Sc3Cu4 (I4/mmm), -0.8% biaxial strain in the (001) plane by HSE => volume per atom 16.6 Å^3/atom
YInSTe (R-3m) by r²SCAN+rVV10 => volume per atom 29.4 Å^3/atom